reaction HF* → F* + H* on Ru/Si-terminated CsCl-type RuSi(110) precovered with 14.4 F per nm², 0.97 nm² cell / rev-vdW-DF2 (remark: the layer has a lower arrangement that the search missed; the surface itself rearranges; counts from the reactant's rearranged layer; the search may have missed a lower arrangement of the layer; may include a further rebuilding of the surface; the layer is metastable) / r(F···H) of the scissile bond in the transition structure: 1.40 Å / magnitude of the TS imaginary frequency with the slab atoms held fixed: 794 cm-1 / q_Bader(ads) at the TS: -0.42 e / ZPVE correction to the forward barrier height: -0.17 eV